Calculated properties

Compound & System & Functional & Remark & Result \\
\hline
Cu(dmap) adsorbed on Al-terminated θ-CuAl2(001) precovered with 10.9 O per nm² & 1.83 nm² cell, dmap: 1-dimethylamino-2-propoxide & rev-vdW-DF2 & this method missed its lab check on clean surfaces; the surface itself rearranges; the layer rearranges into a lower form than its reference; the clean surface's cell may differ in width; it binds differently on the clean surface & weakening of adsorption relative to the clean surface (positive if weaker) 0.03 eV \\
amorphous In-Zn oxide (In:Zn = 1:3) & O atom (bonded to 5 Zn; 2.49 Å from the defect) at interstitial H (charge +1; as a hydroxyl; nearest metals Zn at 2.2 Å, Zn at 2.3 Å, Zn at 2.5 Å, Zn at 2.7 Å and Zn at 2.7 Å) & r²SCAN & such values missed their lab check; a learned potential made the glass & nuclear quadrupole coupling constant C_Q of ¹⁷O -2.00 MHz; quadrupolar asymmetry parameter ηQ 0.65 \\
tetragonal germanium(IV) oxide & osmium atom occupying a germanium lattice site (Os_Ge), charge 0, spin 1, about D2h symmetry, nucleus: Ge with 6 O at 1.86 to 1.93 Å, 2.93 Å from the atom with the most spin, mean of 2 alike & r2SCAN on HSE06 geometries & - & ⁷³Ge quadrupolar coupling constant -23.2 MHz; net unpaired spin inside the atomic Voronoi polyhedron -0.003 electrons \\
missing O atom near the interface of noncrystalline SiO₂ with the β-Ga₂O₃(2̄01) surface & interface 2, depth 4.2 Å into a-SiO₂, 2 silicon neighbors & r²SCAN & one site in one model; the same calculation in HSE06 missed its lab check & (+2/+1) charge-state transition level above the valence-band edge of β-Ga₂O₃ 2.21 eV; (+1/0) charge-state transition level above the valence-band edge of β-Ga₂O₃ 2.58 eV \\
amorphous La2Si2O7 & reaction La-O + NH3 → La-NH2 + H-O of one molecule with one La-O bond, at one 2.16 Å bond picked for a low transition state and for a low product, with the attacked La bonded to 6 O, and the leaving O to 3 La at angles of 127° and 138° to the bond & rev-vdW-DF2 on r2SCAN+rVV10 geometries & the same calculation in r2SCAN+rVV10 missed its lab check on reaction energies; a learned potential made the glass; other bonds change too; the search is unsure in glasses with a metal; the attacked bond doesn't fully break & E(product) − E(empty glass) − E(free molecule) -0.20 eV \\
the reaction SiH4* → SiH3* + H* on Ni/Si-terminated NiSi(111) precovered with 6.9 Cl per nm² & 1.16 nm² cell & harmonic transition-state theory on r2SCAN+rVV10//rev-vdW-DF2 & the same calculation in rev-vdW-DF2 missed its lab check on clean surfaces' barriers; any barrier to entering the layer is left out & base-10 logarithm of the reaction probability per incident gas molecule at 300 °C, if not blocked by the layer -3.1 \\
a-HfO₂ on monolayer WS₂ & Hf atom (bonded to 5 O at 1.93 to 2.12 Å; 2.5 Å from the defect's centre; 2.0 Å into the amorphous HfO2 from the interface) at an O vacancy (charge +2; 2.1 Å into the amorphous HfO2 from the interface) in a stack & PBEsol ΔSCF on HSE06+D3(BJ) geometries & atoms' shifts narrowly missed their lab check; one small model of the interface; includes a wider rearrangement of the stack; the frozen core made Hf's shifts 21% too large in test molecules & XPS binding-energy shift of Hf 4f from the same atom's defect-free value 0.43 eV; initial-state contribution to the Hf 4f core-level shift relative to the same atom without the defect 0.37 eV; core-hole screening contribution to the Hf 4f shift with respect to the same atom in the absence of the defect 0.06 eV \\
reaction of HCl with Ge(SiH₃)₃–OH (model compound for SiGe) that cleaves the Ge–O linkage in aqueous solution & extra explicit H2O: 3, etchant: 1 mol/L, preassociated, mechanism: associative & r2SCAN-D4/SMD//B3LYP-D4 & this method missed its lab check & free energy of activation ΔG_act (25 °C, max. rise from reactants or any prior minimum) 32.9 kJ mol⁻¹; lg(k/s⁻¹) per bond from Eyring theory at 25 °C and c(preassociated etchant) = 1 mol/L 7.0 \\